When a neutral Ti vacancy (Vac(Ti)) in TiV2Ir in #131 (32-atom cell) is calculated with r2SCAN meta-GGA, the near-Fermi-level density of states (DOS, window half-width ≈ 0.4 eV) is 0.820 states/eV per atom.
We ran rev-vdW-DF2 on Ge substituting for Pb (6-fold site) in Pd3Pb2Se2 in R-3m (1 in 8) and found that its near-Fermi-level density of states (DOS, window half-width ≈ 0.4 eV) is 0.388 states/eV per atom.
When Co substituting for Ni (next to 3 Ge, 3 Ni, 1 Pt and 3 Si) in Pt3Ni5Ge3Si5 in Cm (1 in 10) is calculated with r2SCAN meta-GGA, the near-Fermi-level density of states (DOS, window half-width ≈ 0.4 eV) is 0.299 states/eV per atom.
We ran HISS on a Ga atom occupying an Al lattice site (Ga(Al)) in ScAl2Si in #123 (1 in 16) and found that its near-Fermi-level density of states (DOS, window half-width ≈ 0.4 eV) is 0.306 states/eV per atom.
When ZnCu3O4 in #221 is calculated with LDA+U, the near-Fermi-level density of states (DOS, window half-width ≈ 0.4 eV) is 0.525 states/eV per atom.
When a vanadium atom occupying a Ti lattice site in titanium(II) sulfide in #187 (1 in 18) is calculated with r2SCAN meta-GGA, the near-Fermi-level density of states (DOS, window half-width ≈ 0.4 eV) is 0.314 states/eV per atom.
We ran GGA-PBEsol on FePd9Ag2 in P4/mmm and found that its near-Fermi-level density of states (DOS, window half-width ≈ 0.4 eV) is 0.961 states/eV per atom, its spin polarisation in the vicinity of the Fermi level is -19.05 % and its largest on-site spin moment is 3.318 μ_B.
When a P atom occupying an As lattice site (P(As)) in Hf2Ni9As in #123 (1 in 4) is calculated with SOGGA, the near-Fermi-level density of states (DOS, window half-width ≈ 0.4 eV) is 0.446 states/eV per atom.
We ran r2SCAN meta-GGA on a neutral Ga-on-Zr antisite (8-fold site) in Zr3Ru4Ga in P4/mmm (32-atom cell) and found that its near-Fermi-level density of states (DOS, window half-width ≈ 0.4 eV) is 0.336 states/eV per atom.
When YbCu2 in #194 is calculated with GGA-PBEsol (remark: doubtful: the average over energy may be far from the value at the Fermi level itself, and can even change the other way), the near-Fermi-level density of states (DOS, window half-width ≈ 0.4 eV) is 2.861 states/eV per atom.
We ran GGA-PBEsol on Ga substituting for In (site 2 of 2) in ZrPt12In3 in P4/mmm (1 in 6) and found that its near-Fermi-level density of states (DOS, window half-width ≈ 0.4 eV) is 0.567 states/eV per atom.
When a neutral Y vacancy in YRhPt2 in P4/mmm (32-atom cell) is calculated with r2SCAN meta-GGA, the near-Fermi-level density of states (DOS, window half-width ≈ 0.4 eV) is 0.880 states/eV per atom.
When La3Co2In4 in P3 is calculated with DFT-LDA, the near-Fermi-level density of states (DOS, window half-width ≈ 0.4 eV) is 0.858 states/eV per atom.
We ran AM05 on an O atom occupying a F lattice site (O(F)) (site 2 of 3) in Pd2F5 in #2 (1 in 20) and found that its near-Fermi-level density of states (DOS, window half-width ≈ 0.4 eV) is 0.553 states/eV per atom.
When an As atom occupying a Si lattice site (As(Si)) (site 1 of 3) in Mn11Si5 in #221 (1 in 10) is calculated with r2SCAN+rVV10 (remark: doubtful), the near-Fermi-level density of states (DOS, window half-width ≈ 0.4 eV) is 0.570 states/eV per atom, the spin polarisation in the vicinity of the Fermi level is 32.64 %, the total magnetic moment per cell is 10.9 μ_B and the largest on-site spin moment is 2.810 μ_B.
When an As atom occupying a Si lattice site (As(Si)) (next to 6 Pt and 3 Ti) in Ti3Pt4Si4 in #12 (1 in 12) is calculated with optPBE-vdW, the near-Fermi-level density of states (DOS, window half-width ≈ 0.4 eV) is 0.572 states/eV per atom.
We ran GGA-PBEsol on a neutral Al vacancy (V(Al)) (site 2 of 2) in Nb12InAl3 in #47 (32-atom cell) and found that its near-Fermi-level density of states (DOS, window half-width ≈ 0.4 eV) is 1.240 states/eV per atom.
We ran r2SCAN+D3(BJ) on Au3Cu13 in Amm2 and found that its near-Fermi-level density of states (DOS, window half-width ≈ 0.4 eV) is 0.277 states/eV per atom.
When neutral interstitial H (H(i)) in La2Sc2In2O in #139 (35-atom cell) is calculated with r2SCAN meta-GGA, the near-Fermi-level density of states (DOS, window half-width ≈ 0.4 eV) is 0.450 states/eV per atom.
We ran mBEEF on Hg substituting for Ga in Sr5Au2Ga in Fmmm (1 in 4) and found that its near-Fermi-level density of states (DOS, window half-width ≈ 0.4 eV) is 0.737 states/eV per atom.
When a neutral Rh vacancy (10-fold site) in Rh5Sn7 in I4mm (36-atom cell) is calculated with HSE06 hybrid DFT, the near-Fermi-level density of states (DOS, window half-width ≈ 0.4 eV) is 0.313 states/eV per atom.
When Cu10Sn5Te13I2 in #8 (middle pair) is calculated with DFT-LDA (remark: doubtful: the average over energy may be far from the value at the Fermi level itself, and can even change the other way), the near-Fermi-level density of states (DOS, window half-width ≈ 0.4 eV) is 0.232 states/eV per atom.
When a Cd atom occupying a Sc lattice site (Cd(Sc)) in Y2ScAg in #123 (1 in 8) is calculated with GGA-PBEsol, the near-Fermi-level density of states (DOS, window half-width ≈ 0.4 eV) is 1.353 states/eV per atom.
When HfPdSi in #11 is calculated with r2SCAN+D3(BJ), the near-Fermi-level density of states (DOS, window half-width ≈ 0.4 eV) is 0.282 states/eV per atom.
We ran rVV10 on a neutral Te vacancy (V(Te)) (site 2 of 2) in Te3Se4 in #12 (35-atom cell) and found that its near-Fermi-level density of states (DOS, window half-width ≈ 0.4 eV) is 0.364 states/eV per atom.
When a Mo atom occupying a W lattice site (Mo(W)) in NbWCr2 in #123 (1 in 8) is calculated with HSE03, the near-Fermi-level density of states (DOS, window half-width ≈ 0.4 eV) is 0.559 states/eV per atom.
When a neutral S vacancy in AgS2 in Pa-3 (24-atom cell) is calculated with HSE03, the near-Fermi-level density of states (DOS, window half-width ≈ 0.4 eV) is 0.409 states/eV per atom.
When neutral antisite Pt on the Au sublattice (Pt(Au)) (site 2 of 2) in PtAu2Zn in #119 (32-atom cell) is calculated with GGA-PBEsol, the near-Fermi-level density of states (DOS, window half-width ≈ 0.4 eV) is 0.293 states/eV per atom.
We ran GGA-PBEsol on O substituting for N (site 2 of 7) in Hf2Zr2Ti3N7 in R3m (14.3% O) and found that its near-Fermi-level density of states (DOS, window half-width ≈ 0.4 eV) is 0.381 states/eV per atom.
When Nb5PdSe8 in #6 (middle pair) is calculated with HSE06 hybrid DFT, the near-Fermi-level density of states (DOS, window half-width ≈ 0.4 eV) is 0.294 states/eV per atom.
We ran r2SCAN meta-GGA on a neutral Ni self-interstitial (Ni(i)) in Ni2In2Bi in #156 (30-atom cell) and found that its near-Fermi-level density of states (DOS, window half-width ≈ 0.4 eV) is 0.465 states/eV per atom.
We ran GGA-PBEsol on a B atom occupying a C lattice site (B(C)) (site 2 of 2) in Ti4AgC3 in #194 (16.7% B) and found that its near-Fermi-level density of states (DOS, window half-width ≈ 0.4 eV) is 0.533 states/eV per atom.